magnesium cyanamide (MgCN2) (R-3m), Ga-for-Mg substitution (GaMg), 12.5% Ga by HSE06 → calculated maximum bandgap in the neighbourhood of the Fermi energy 2.944 eV, calculated occupied-unoccupied gap 0.000 eV
KLiCrO4 (I-4), Ta-for-Cr substitution (TaCr), 1 in 4 by r²SCAN+rVV10 (remark: doubtful: the cell's symmetry or starting geometry may have kept it from a lower structure) → maximum atom-resolved spin moment 0.234 Bohr magnetons
CsRbZn2P2 (P-3m1), Ba substituting for Cs, 1 in 4 by r2SCAN → unit-cell edge length a 4.091 Å, cell length c 11.04 Å, mean distance between the dopant and its 18 nearest neighbours 3.790 Å, relative change in volume per atom -2.035 %
CrAu8 (I4/mmm) by HSE06 → net magnetic moment μ 0.52 μB per atom
Nb3Cr (Fm-3m) by r2SCAN → N(E) within ~0.4 eV of E_F 1.238 states/eV per atom
Mg3RuPd2Sn3 (P-62m), Bi-for-Sn substitution (BiSn), 1 in 9 by r²SCAN+rVV10 (remark: doubtful: it includes the strain energy of another functional's geometry) → substitution energy E_sub 0.62 eV
Cs2TlMnCl6 (Fm-3m), (110) surface, 7.5 Å film by r2SCAN → γ_surf 0.19 J/m²
LiLuTe2 (P-3m1) by PBEsol → directionally averaged hole effective mass (harmonic mean) 0.276 m₀, G_VRH 26.06 GPa, modulus of elasticity (Hill average) 63.05 GPa, elastic stiffness coefficient c11 77.89 GPa, elastic stiffness coefficient c12 24.51 GPa
Sr2AgCuAs2 (P-6m2) by HSE06 → calculated maximum bandgap in the neighbourhood of the Fermi energy 0.607 eV, calculated occupied-unoccupied gap 0.607 eV
Mg3ZnGe2Si2O12 (P1) by r2SCAN (remark: doubtful) → directionally averaged hole effective mass (harmonic mean) 2.470 m₀
Zn2Cu2Sn3SiP8 (C2) by r2SCAN → enthalpy of formation -0.16 eV atom⁻¹
La2Zn4Ga3Sn (P-4m2) by vdW-DF2 → N(E) within ~0.4 eV of E_F 0.309 states/eV per atom